Computed values

When an O atom (bonded to 1 Ga and 2 Zn; 3.04 Å from the defect) at an O vacancy holding one H (charge -1; as H on metal; the missing O was bonded to 2 Ga and 1 Zn; nearest metals Zn at 1.2 Å, Ga at 1.8 Å, Ga at 2.2 Å, Zn at 3.1 Å and Zn at 3.6 Å) in amorphous In-Ga-Zn-O (In:Ga:Zn = 1:3:2) is calculated with HSE06 on r2SCAN geometries (remark: such values missed their lab check; a learned potential made the glass; metals trap two of the electrons, and in HSE06 such forms are almost never as stable as charge +1; includes a lasting rearrangement of the glass), the ¹⁷O quadrupole coupling C_Q (eQV_zz/h) is 4.34 MHz.